PuK2S3 in C2/m was studied in r2SCAN+rVV10, where its energy above hull equals 0.0 meV/atom, its cohesive energy equals 4.20 eV/atom, its density equals 4.27 g/cm³ and its formation energy with spin-orbit coupling equals -1.746 eV/atom.
Within r2SCAN+rVV10, NdCsGeI6 in P312 is found to have an electron density of states mass of 3.0 m_e, an effective density of conduction states at 300 K of 1.3e+20 per cm³, a distance to the next conduction band of 0.21 eV, a hole mass of 4.2 m_e, a hole density of states mass of 4.7 m_e and an effective density of valence states at 300 K of 2.5e+20 per cm³.
YbPo in Fm-3m was studied in r2SCAN+rVV10, where its states at the Fermi level per eV per atom of its element (Yb 5d) equals 0.030, its states at the Fermi level per eV per atom of its element (Yb 4f) equals 0.51 and its states at the Fermi level per eV per atom of its element (Po 6p) equals 0.019.
Cu4Tm3Si4 in Immm was studied in r2SCAN meta-GGA, where its permittivity at 633 nm (ε1) equals 7.2 and its permittivity at 633 nm (ε2) equals 21.
Within r2SCAN+U shifted to the HSE06 gap, CeLiFr2Br6 in Fm-3m is found to have an onset of direct absorption at 10 per μm of 7.07 eV, a direct absorption at 589 nm of 0.00 per μm and an efficiency of an ideal solar cell 0.5 μm thick by direct absorption of 0.0 %.
Within r2SCAN meta-GGA, Y4IrAg3 in P4/mmm is found to have an interband ε2 (0.5 eV) of 66, an interband ε2 (0.75 eV) of 33, an interband ε2 (1 eV) of 17, an interband ε2 (1.25 eV) of 9.4, an interband ε2 (1.5 eV) of 5.7 and an interband ε2 (2 eV) of 7.2.
Rh5Hf4Mg in P4/mmm was studied in r2SCAN meta-GGA, where its states at the Fermi level per eV per atom of its element (Hf 5d) equals 0.59 and its states at the Fermi level per eV per atom of its element (Rh 4d) equals 0.50.
Ga3SnB4O12 in R32 was studied in r2SCAN meta-GGA, where its distance to the next valence band of its spin equals 2.01 eV.
Within r2SCAN meta-GGA, ZnAgMg in P-6m2 is found to have a unscreened plasma energy of free electrons of 7.59 eV, a least unscreened plasma energy over polarisations of 6.79 eV, a lowest plasmon of 10.50 eV, a plasmonic quality −ε1/ε2 at 633 nm of 1.3, a sunlight absorbed by an opaque piece of 21 % and a daylight through a 10 nm film of 24 %.
Within r2SCAN+rVV10, Na3Ba2EuBiSb2 in Amm2 is found to have an other spins edge below the valence band top of 0.84 eV and an other spins edge above the conduction band bottom of 0.17 eV.
Within r2SCAN meta-GGA, Zn5IrSc6 in Cmmm is found to have an elastic constant (C11) of 175 GPa, an elastic constant (C12) of 29.3 GPa, an elastic constant (C13) of 73.8 GPa, an elastic constant (C22) of 182 GPa, an elastic constant (C23) of 71.2 GPa and an elastic constant (C33) of 132 GPa.
Zn2CuPd6 in Fmmm was studied in r2SCAN meta-GGA, where its colour CIELAB (L*) equals 81, its colour CIELAB (a*) equals 1, its colour CIELAB (b*) equals 6 and its colour CIELAB (C*) equals 6.
Within r2SCAN meta-GGA, Hf6Zn6O in Fd-3m is found to have an absorption of a small sphere in water (400 to 700 nm) of 15 μm²/μm³ and an absorption of a small sphere in water (700 to 1350 nm) of 5.5 μm²/μm³.
Within r2SCAN+U, CrMgBaF7 in P21/c is found to have a bulk over shear modulus of 1.87, a longitudinal sound speed of 4.97 km/s, a transverse sound speed of 2.78 km/s, a mean sound speed of 3.09 km/s, a Debye temperature of 392 K and a minimum lattice thermal conductivity of 1.1 W/(m K).
Within r2SCAN+rVV10, Mg3Rb2GeP4 in C222 is found to have an energy above hull of 19 meV/atom, a cohesive energy of 3.19 eV/atom and a density of 2.91 g/cm³.
Within r2SCAN meta-GGA, Cm3P2S in Immm is found to have a field gradient Vzz (P) of 0.41 ×10²¹ V/m², a field gradient's asymmetry (P) of 0.85, a field gradient Vzz (S) of -0.54 ×10²¹ V/m², a field gradient's asymmetry (S) of 0.99, a quadrupole coupling size (S) of 0.903 MHz and a highest NQR line (S) of 0.520 MHz.
Na2Sc2HfSe6 in C2/m was studied in r2SCAN+rVV10 shifted to the HSE06 gap, where its calculated onset above band gap equals 0.84 eV, its onset of direct absorption at 10 per μm equals 2.81 eV, its direct absorption at 589 nm equals 0.00 per μm and its efficiency of an ideal solar cell 0.5 μm thick by direct absorption equals 5.5 %.
Within r2SCAN meta-GGA, Mg7Sc6 in R-3m is found to have a bulk modulus of 50 GPa.
PtPd2Rh in P4/mmm was studied in r2SCAN meta-GGA, where its states at the Fermi level per eV per atom of its element (Rh 4d) equals 1.27, its states at the Fermi level per eV per atom of its element (Pd 4d) equals 0.87 and its states at the Fermi level per eV per atom of its element (Pt 5d) equals 1.10.
MgCdAsO4F in C2/c was studied in r2SCAN meta-GGA, where its mean Bader charge (Mg) equals 1.78 e, its mean Bader charge (Cd) equals 1.43 e, its mean Bader charge (As) equals 2.82 e, its mean Bader charge (O) equals -1.29 e and its mean Bader charge (F) equals -0.86 e.
CrPbCs2Cl6 in I4/m was studied in r2SCAN+U+rVV10 shifted to the HSE06 gap, where its refractive index at 589 nm (across c) equals 1.86 and its refractive index at 589 nm (along c) equals 1.90.
Within r2SCAN+rVV10, NiPo2 in P-3m1 is found to have a states at the Fermi level per eV per atom of its element (Ni 3d) of 0.52 and a states at the Fermi level per eV per atom of its element (Po 6p) of 0.52.
VBr4F6 in P21/c was studied in r2SCAN+rVV10, where its other spins edge below the valence band top equals 0.07 eV and its other spins edge above the conduction band bottom equals 0.91 eV.
Within HSE06 hybrid DFT, YPd5P in P4/mmm is found to have a calculated band gap of 0.00 eV.